DFT results

(100)-oriented Si0.5Ge0.5 (2×1 reconstruction, starting termination of one H per dimer atom, subsequent HF uptake of 2.4 nm⁻²), recoil ejection of SiF3 from the surface, kick along the outward normal to the group SiF3 as a whole, which has 1 Si-Ge bond to the surface and whose Si lies 1.01 Å below the highest atom, 1.22 nm² cell at 0 K, one trajectory after a recoil of 4.088 eV
functional: r2SCAN molecular dynamics
magnetic moment within the SiF3's atomic spheres (at 17.8 fs): 0.00 μB
magnetic moment within the SiF3's atomic spheres (at 37.3 fs): 0.00 μB
magnetic moment within the SiF3's atomic spheres (at 59.8 fs): 0.00 μB
magnetic moment within the SiF3's atomic spheres (at 89.8 fs): 0.00 μB
magnetic moment within the SiF3's atomic spheres (at 131.8 fs): 0.39 μB